VWN2 [P4/mmm, No. 123] | GGA-PBEsol | density of states within about 0.2 eV of the Fermi energy: 0.729 states/eV per atom | mean Fermi velocity ⟨v_F⟩: 4.392 10⁵ m/s | spin polarisation of the electronic states near the Fermi level: 19.67 % | largest on-site spin moment: 1.144 μ_B